Simulation summary

[vdW-DF-C09] rhombohedral AsBiSe3 (space group R3m), atomically thin sheet, 3-layer: ionization energy = 5.40 eV
[rVV10] trigonal CNb2STe (space group P3m1) (remark: without LO-TO splitting): top optical phonon = 551 cm-1
[DFT-PBEsol] orthorhombic Y2Ge5 (yttrium germanide) (space group Pmmn): density of states within about 0.4 eV of the Fermi level = 0.382 states/eV per atom, shear modulus (Hill average) = 51.60 GPa, Young's modulus (Hill average) = 127.8 GPa, Poisson's ratio (Hill average) = 0.238, longitudinal speed of sound in a polycrystal = 4.867 km/s, transverse speed of sound in a polycrystal = 2.854 km/s
[DFT-PBEsol] hexagonal CHf2Sb (space group P6_3/mmc), neutral V_C center, periodic cell with 32 atoms: density of states within about 0.4 eV of the Fermi level = 0.475 states/eV per atom
[BLYP] tetragonal Ta-Au-Cu compound TaAu2Cu (space group P4/mmm), (110)-oriented surface, thickness t = 8.2 Å (remark: doubtful: it includes the strain energy of another functional's geometry): surface energy = 1.19 J/m2
[HISS] Ba3Sr5Ca2Zn2 (space group Imm2): volume = 48.5 Å³/atom
[vdW-DF-cx] monoclinic Pb7S5Se2 (space group C2/m), Au_Pb center (site 4 of 4), sublattice concentration 1/21: calculated widest gap near the Fermi level = 0.422 eV, calculated gap between filled and empty levels = 0.000 eV
[MACE-MPA-0 (machine-learned potential)] tetragonal Pd-Cd compound Pd4Cd5 (space group I4/mmm): shear modulus (Hill average) = 27.48 GPa, Young's modulus (Hill average) = 74.57 GPa, elastic constant C11 = 110.6 GPa, elastic constant C12 = 62.94 GPa, elastic constant C13 = 82.48 GPa, elastic constant C33 = 110.4 GPa
[DFT-PBEsol] monoclinic FNaO4SZn (space group C2/c), Cl_O center (site 2 of 2), sublattice concentration 1/16: net spin moment of the cell = 1 μB, largest spin moment on one atom = 0.213 μB
[r2SCAN+D3(BJ)] monoclinic ordered TaMoS0.5Se3.5 (space group Pm), I_Se center (site 4 of 7), sublattice concentration 1/14: density of states within about 0.4 eV of the Fermi level = 0.412 states/eV per atom
[DFT-PBEsol] tetragonal Li3Hg2In3Se8 (lithium mercury indium selenide) (space group P-4): energy of formation = -0.68 eV/atom
[hybrid DFT (HSE06)] In2SiS3 (space group P-1), sheet, 1 layer (remark: doubtful): mean electron mass = 0.77 m_e